Simulation summary

Ga0.75Sc0.25N (wurtzite), Gd content 16.7% of cation sites, zero stress, one Ga28Sc12Gd8N48 special quasirandom structure (SQS), single-domain by r2SCAN (remark: the same calculation in r2SCAN+rVV10 missed its lab check) -> piezoelectric charge coefficient (d33) 19.3 pm/V, piezoelectric charge coefficient (d31) -7.6 pm/V, piezoelectric charge coefficient (d15) -3.9 pm/V, film piezoelectric modulus d33,f under substrate clamping, along c 10.21 pm/V
wurtzite-structure Al0.67Sc0.33N containing 4.17 at.% zinc and 4.17 at.% silicon relative to total cations, zero stress, one Al28Sc16Si2Zn2N48 special quasirandom structure (SQS), single-domain by PBEsol (remark: the same calculation in r2SCAN+rVV10 missed its lab check) -> piezoelectric charge coefficient (d33) 29.0 pm/V, piezoelectric charge coefficient (d31) -10.5 pm/V, piezoelectric charge coefficient (d15) -2.9 pm/V, film piezoelectric modulus d33,f under substrate clamping, along c 14.17 pm/V
In- and Nb-codoped o-Hf0.5Zr0.5O2 (Pca2₁), In at 12.5% and Nb at 12.5% of the cation sublattice, zero external stress, one Hf12Zr12In4Nb4O64 SQS supercell, one domain, index 1 for the long axis and 3 for the polar axis, pointing along P relative to fluorite by r2SCAN+rVV10 (remark: not checked against measurements) -> piezoelectric charge coefficient (d33) -2.5 pm/V, piezoelectric charge coefficient (d31) -6.4 pm/V, piezoelectric charge coefficient (d32) -2.0 pm/V, piezoelectric charge coefficient (d15) -4.6 pm/V, piezoelectric charge coefficient (d24) 7.9 pm/V, film piezoelectric modulus d33,f under substrate clamping, along c -4.79 pm/V
polar orthorhombic (Pca21) ZrO2 with Y on 6.25% of the cation sites, Sc on 6.25% of the cation sites and compensating vacancies on 3.12% of the O sites, stress-free, one quasi-random Zr28Y2Sc2O62 cell, single domain, axis 1 the long one and 3 along the polarization as counted from fluorite by HSE06 (remark: not checked against measurements; a more distorted form of the stress-free polar phase is lower) -> piezoelectric charge coefficient (d33) -0.6 pm/V, piezoelectric charge coefficient (d31) -1.1 pm/V, piezoelectric charge coefficient (d32) -3.1 pm/V, piezoelectric charge coefficient (d15) -0.9 pm/V, piezoelectric charge coefficient (d24) 9.1 pm/V, film piezoelectric modulus d33,f under substrate clamping, along c -1.96 pm/V
polar Pca2₁ phase of Hf0.5Zr0.5O2 with 9.38 cat.% Pb and compensating vacancies on 4.69% of O sites, zero external stress, one Zr15Hf14Pb3O61 SQS supercell, one domain, index 1 for the long axis and 3 for the polar axis, pointing along P relative to fluorite by r2SCAN+rVV10 (remark: not checked against measurements) -> piezoelectric charge coefficient (d33) -2.3 pm/V, piezoelectric charge coefficient (d31) -2.8 pm/V, piezoelectric charge coefficient (d32) -5.7 pm/V, piezoelectric charge coefficient (d15) -4.0 pm/V, piezoelectric charge coefficient (d24) 7.6 pm/V, film piezoelectric modulus d33,f under substrate clamping, along c -4.79 pm/V
titanium-doped wurtzite Al0.67Sc0.33N (18.8% of the cation sites) with 6.25% compensating cation vacancies, zero stress, one Al20Sc16Ti9N48 special quasirandom structure (SQS), single-domain by r2SCAN+rVV10 (remark: this method missed its lab check) -> piezoelectric charge coefficient (d33) 219.1 pm/V, piezoelectric charge coefficient (d31) -71.6 pm/V, piezoelectric charge coefficient (d15) -0.2 pm/V, film piezoelectric modulus d33,f under substrate clamping, along c 52.51 pm/V
polar orthorhombic ZrO2 (space group 29) with a cation-site Ti fraction of 6.25%, zero external stress, one Zr30Ti2O64 SQS supercell, one domain, index 1 for the long axis and 3 for the polar axis, pointing along P relative to fluorite by PBEsol (remark: not checked against measurements) -> piezoelectric charge coefficient (d33) -3.0 pm/V, piezoelectric charge coefficient (d31) -5.9 pm/V, piezoelectric charge coefficient (d32) -3.6 pm/V, piezoelectric charge coefficient (d15) -6.3 pm/V, piezoelectric charge coefficient (d24) 9.1 pm/V, film piezoelectric modulus d33,f under substrate clamping, along c -5.55 pm/V
Pca21-phase HfO2 doped with 3.12% La and 3.12% Sc (cation-site basis) and containing 1.56% compensating O vacancies (O-site basis), zero external stress, one Hf30LaScO63 SQS supercell, one domain, index 1 for the long axis and 3 for the polar axis, pointing along P relative to fluorite by HSE06 (remark: not checked against measurements) -> piezoelectric charge coefficient (d33) -1.7 pm/V, piezoelectric charge coefficient (d31) -3.6 pm/V, piezoelectric charge coefficient (d32) -2.1 pm/V, piezoelectric charge coefficient (d15) -3.9 pm/V, piezoelectric charge coefficient (d24) 4.9 pm/V, film piezoelectric modulus d33,f under substrate clamping, along c -3.36 pm/V